Cu3O2 (Cmmm, #65)
functional: r²SCAN+U
density: 4.74 g/cm3
energy relative to the most stable decomposition products: 55 meV atom⁻¹

FeAuSi2 (P2/c)
functional: r²SCAN
magnetic moment: 0.00 Bohr magnetons per atom

CrIrSi2 (Pnma, #62)
functional: r²SCAN
magnetic moment: 0.80 Bohr magnetons per atom

Pt8ReO4(PO4)(SO4)6 (P-4, #81)
functional: r²SCAN
G-modulus: 15 GPa
E: 39 GPa

Ni2InAlO5 (P-6m2)
functional: r²SCAN+U
magnetic moment: 0.00 Bohr magnetons per atom

Rh2SbTe6 (P2_1, #4)
functional: r²SCAN+rVV10
E_f: -0.32 eV atom⁻¹

V2MoO8 (P-1, #2)
functional: HSE
theoretical bandgap energy: 2.96 eV

SrFeO(BO3) (Pnma, #62)
functional: r²SCAN+U+rVV10
density: 4.41 g/cm3

Mo2SiO6 (P21)
functional: r²SCAN
remark: the magnetic order is undecided
magnetic moment: 0.00 Bohr magnetons per atom

Mg3AgSb3 (P3m1, #156)
functional: r²SCAN+rVV10
E_f: -0.32 eV atom⁻¹

MgAl2(CN2)4 (R-3m, #166)
functional: r²SCAN
ion-clamped dielectric constant (r²SCAN): 3.20

(C6H16O3N2)Cl2·H2O (P1, #1)
functional: HSE
theoretical minimum direct energy gap: 6.53 eV

AuSbTe3 (P-1)
functional: r²SCAN+rVV10
density: 8.07 g/cm3
energy relative to the most stable decomposition products: 24 meV atom⁻¹
cohesive energy per atom: 2.90 eV atom⁻¹
DOS at the Fermi level: 0.25 per eV per atom

NbV5In2 (P-4m2, #115)
functional: r²SCAN
remark: the magnetic order is undecided
magnetic moment: 0.10 Bohr magnetons per atom

Ni2Mo3O8 (P6_3mc, #186)
functional: r²SCAN+U
G-modulus: 63 GPa
E: 170 GPa

LaCr2Si2 (I4/mmm, #139)
functional: r²SCAN
density: 5.31 g/cm3
energy relative to the most stable decomposition products: -52 meV atom⁻¹
cohesive energy per atom: 4.58 eV atom⁻¹
DOS at the Fermi level: 0.49 per eV per atom